Computed values

A C substitutional on N neighboring a C substitutional on N in aluminum nitride (AlN) (net charge 0 e) was studied in r²SCAN, where its Al Bader charge (one atom, 3.3 Å from the defect center) equals 2.37 e, its average partial charge from Bader analysis of 2 nitrogen atoms 3.5 Å away from the defect center equals -2.40 e, its N Bader charge (one atom, 3.8 Å from the defect center) equals -2.40 e and its N Bader charge (one atom, 4.4 Å from the defect center) equals -2.38 e.